Calculated properties

Crystal; Space group; Method; Result
BaIn₃Bi₃; R3̄; r²SCAN+rVV10; "field gradient Vzz (Ba) 0.29 ×10²¹ V/m²; field gradient's asymmetry (Ba) 0.00; quadrupole coupling size (Ba) 1.68 MHz; highest NQR line (Ba) 0.838 MHz; field gradient Vzz (In) -6.09 ×10²¹ V/m²; field gradient's asymmetry (In) 0.68"
Hf₂NbZn₃; P4/mmm; r2SCAN; "field gradient Vzz (Hf) -3.74 ×10²¹ V/m²; field gradient's asymmetry (Hf) 0.00; quadrupole coupling size (Hf) 304 MHz; highest NQR line (Hf) 65.2 MHz; field gradient Vzz (Nb) -0.76 ×10²¹ V/m²; field gradient's asymmetry (Nb) 0.00"
La₃Y₂Bi₃; P6₃/mcm; r²SCAN+rVV10; "field gradient Vzz (La) -5.84 ×10²¹ V/m²; field gradient's asymmetry (La) 0.39; quadrupole coupling size (La) 29.1 MHz; highest NQR line (La) 6.14 MHz; field gradient Vzz (Y) 1.43 ×10²¹ V/m²; field gradient's asymmetry (Y) 0.08"
KTbS₂; R3̄m; r²SCAN+rVV10; "field gradient Vzz (K) -1.79 ×10²¹ V/m²; field gradient's asymmetry (K) 0.00; quadrupole coupling size (K) 2.62 MHz; highest NQR line (K) 1.31 MHz; field gradient Vzz (S) -0.023 ×10²¹ V/m²; field gradient's asymmetry (S) 0.00"
Ti₁₀CoSnSb₄; I422; r2SCAN; "field gradient Vzz (Co) 1.74 ×10²¹ V/m²; field gradient's asymmetry (Co) 0.00; quadrupole coupling size (Co) 17.6 MHz; highest NQR line (Co) 3.78 MHz; field gradient Vzz (Sn) -0.31 ×10²¹ V/m²; field gradient's asymmetry (Sn) 0.00"
L12 LaSn3; Pm-3m; r2SCAN; "field gradient Vzz (La) 0.00 ×10²¹ V/m²; field gradient Vzz (Sn) 17.2 ×10²¹ V/m²; field gradient's asymmetry (Sn) 0.00"
CsH₂F; Pmmn; r²SCAN+rVV10; "field gradient Vzz (Cs) 9.47 ×10²¹ V/m²; field gradient's asymmetry (Cs) 0.41; quadrupole coupling size (Cs) 0.786 MHz; highest NQR line (Cs) 0.165 MHz; field gradient Vzz (H) 3.21 ×10²¹ V/m²; field gradient's asymmetry (H) 0.01"
Sc₃Ni₄; R3̄; r2SCAN; "field gradient Vzz (Sc) -1.07 ×10²¹ V/m²; field gradient's asymmetry (Sc) 0.29; quadrupole coupling size (Sc) 5.68 MHz; highest NQR line (Sc) 1.21 MHz"
lawsonite (CaAl₂Si₂O₇(OH)₂·H₂O); Pnma; r2SCAN; "field gradient Vzz (Ca) -1.42 ×10²¹ V/m²; field gradient's asymmetry (Ca) 1; quadrupole coupling size (Ca) 1.40 MHz; highest NQR line (Ca) 0.268 MHz"
AgBSe₂; P2₁; r2SCAN; "field gradient Vzz (Ag) -10.1 ×10²¹ V/m²; field gradient's asymmetry (Ag) 0.24; field gradient Vzz (B) 2.30 ×10²¹ V/m²; field gradient's asymmetry (B) 0.25; quadrupole coupling size (B) 2.26 MHz; highest NQR line (B) 1.14 MHz"
yttrium tritelluride; Cmcm; r²SCAN+rVV10; "field gradient Vzz (Y) -0.53 ×10²¹ V/m²; field gradient's asymmetry (Y) 0.35"
Na2ReBr6; R-3; r²SCAN+rVV10; "field gradient Vzz (Na) 0.27 ×10²¹ V/m²; field gradient's asymmetry (Na) 0.02; quadrupole coupling size (Na) 0.674 MHz; highest NQR line (Na) 0.337 MHz; field gradient Vzz (Re) -0.69 ×10²¹ V/m²; field gradient's asymmetry (Re) 0.45"
NiPtCrO₆; P3̄1c; r²SCAN+U; "field gradient Vzz (Ni) 0.81 ×10²¹ V/m²; field gradient's asymmetry (Ni) 0.00; quadrupole coupling size (Ni) 3.19 MHz; highest NQR line (Ni) 1.59 MHz; field gradient Vzz (Cr) 4.32 ×10²¹ V/m²; field gradient's asymmetry (Cr) 0.00"
La₃Mg₃Ru₂; C2/m; r2SCAN; "field gradient Vzz (Ru) 14.3 ×10²¹ V/m²; field gradient's asymmetry (Ru) 0.95; quadrupole coupling size (Ru) 159 MHz; highest NQR line (Ru) 42.3 MHz"
AgPdF6; Cc; r2SCAN; "field gradient Vzz (Ag) -19.4 ×10²¹ V/m²; field gradient's asymmetry (Ag) 0.58"
C₁₅H₅BBr₂Cl₄F₂N₂O; P1̄; r²SCAN+rVV10; "field gradient Vzz (B) -0.189 ×10²¹ V/m²; field gradient's asymmetry (B) 0.69; quadrupole coupling size (B) 0.186 MHz; highest NQR line (B) 0.100 MHz; field gradient Vzz (O) 18.4 ×10²¹ V/m²; field gradient's asymmetry (O) 0.91"